DFT results

crystal; method; result
the insertion of SiH2 into Cl2HSi-Cl; CCSD(T) at the basis limit; "binding energy of the complex 23.79 kJ/mol; insertion barrier -11.94 kJ/mol; reaction energy -211.13 kJ/mol"
σ-bond insertion of SiHCl into Cl₂HSi–Cl; CCSD(T) (Psi4, basis: def2-TZVPD); binding energy of the complex 13.34 kJ/mol
H₃Si-SeH bond activation by insertion of SiH(SiH₃); CCSD(T) at the basis limit; "binding energy of the complex 80.04 kJ/mol; insertion barrier -49.32 kJ/mol; reaction energy -234.54 kJ/mol"
the insertion of Al(NH2) into H3Si-NH2; CCSD(T) (PySCF, basis: def2-TZVPD); binding energy of the complex 24.57 kJ/mol
H₃Si-NH₂ bond activation by insertion of SiF₂; CCSD(T) at the basis limit; "binding energy of the complex 49.07 kJ/mol; insertion barrier 25.14 kJ/mol; reaction energy -158.20 kJ/mol"
H₃Si-NH₂ bond activation by insertion of GeH₂; MP2 (PySCF); "binding energy of the complex 82.10 kJ/mol; insertion barrier -0.94 kJ/mol; reaction energy -114.95 kJ/mol"
σ-bond insertion of Ga(CH₃) into H₃Si–Cl; CCSD(T) at the basis limit; "binding energy of the complex 10.16 kJ/mol; insertion barrier 45.54 kJ/mol; reaction energy -112.60 kJ/mol"
H₃Si-OH bond activation by insertion of GaCl; CCSD(T) at the basis limit; "binding energy of the complex 30.24 kJ/mol; insertion barrier 129.20 kJ/mol; reaction energy 14.46 kJ/mol"
the insertion of AlCl into H3Ge-OH; CCSD(T) at the basis limit; "binding energy of the complex 53.04 kJ/mol; insertion barrier -3.25 kJ/mol; reaction energy -212.52 kJ/mol"
σ-bond insertion of Al(SiH₃) into H₃Si–Cl; CCSD(T) at the basis limit; "binding energy of the complex 15.49 kJ/mol; insertion barrier 23.68 kJ/mol; reaction energy -196.93 kJ/mol"
H₃Si-PH₂ bond activation by insertion of SiF₂; CCSD(T) at the basis limit; "binding energy of the complex 12.95 kJ/mol; insertion barrier 85.64 kJ/mol; reaction energy -127.39 kJ/mol"
H₃Si-OH bond activation by insertion of SiHF; ωB97M-V (Psi4); binding energy of the complex 52.52 kJ/mol
σ-bond insertion of Al(OH) into H₃Si–F; CCSD(T) at the basis limit; "binding energy of the complex 10.35 kJ/mol; insertion barrier 65.34 kJ/mol; reaction energy -130.01 kJ/mol"
H₃Si-SH bond activation by insertion of AlH; CCSD(T) (Psi4, basis: cc-pV(T+d)Z); binding energy of the complex 21.05 kJ/mol
the insertion of AlCl into H3SiH2Si-Cl; r²SCAN (PySCF); binding energy of the complex 9.63 kJ/mol
H₃Si-NH₂ bond activation by insertion of SiHCl; CCSD(T) at the basis limit; "binding energy of the complex 86.44 kJ/mol; insertion barrier -20.66 kJ/mol; reaction energy -201.64 kJ/mol"
σ-bond insertion of SiH(NH₂) into H₃Si–Br; CCSD(T) at the basis limit; "binding energy of the complex 8.53 kJ/mol; insertion barrier 24.84 kJ/mol; reaction energy -167.24 kJ/mol"
the insertion of SiHCl into HOH2Si-NH2; CCSD(T) at the basis limit; "binding energy of the complex 90.64 kJ/mol; insertion barrier -27.15 kJ/mol; reaction energy -172.15 kJ/mol"
H₃Si-OH bond activation by insertion of AlH; CCSD(T) at the basis limit; "binding energy of the complex 41.40 kJ/mol; insertion barrier 8.72 kJ/mol; reaction energy -169.24 kJ/mol"
H₃Si-NH₂ bond activation by insertion of CF(OH); ωB97M-V (PySCF, def2-TZVPD); binding energy of the complex -61.13 kJ/mol
σ-bond insertion of AlCl into H₃SiH₂Si–Br; CCSD(T) at the basis limit; "binding energy of the complex 14.95 kJ/mol; insertion barrier 51.89 kJ/mol; reaction energy -147.55 kJ/mol"
H₃Si-PH₂ bond activation by insertion of Si(OH)(NH₂); CCSD(T) (Psi4, basis: def2-TZVPD); binding energy of the complex 8.04 kJ/mol
σ-bond insertion of SiF₂ into H₃Si–F; CCSD(T) at the basis limit; "binding energy of the complex 12.95 kJ/mol; insertion barrier 61.26 kJ/mol; reaction energy -157.75 kJ/mol"
H₃CH₂Si-SH bond activation by insertion of AlH; CCSD(T) at the basis limit; "binding energy of the complex 30.10 kJ/mol; insertion barrier 40.70 kJ/mol; reaction energy -169.37 kJ/mol"